{"formula": "the third transition state in the aqueous cleavage of the Si-Ge bond of Si(GeH3)2(OH)-GeH3 (a cluster model of SiGe) by OH⁻ with N(CH3)4⁺", "case": "3 further explicit waters, etchant at 1 mol/L, its parts already together, associative path; at this point: H transfer", "xc": "ωB97M-V/SMD//B3LYP-D4", "IAO partial charge of the central Si [e]": 1.15, "IAO-derived partial atomic charge on the Ge being displaced [e]": -0.10}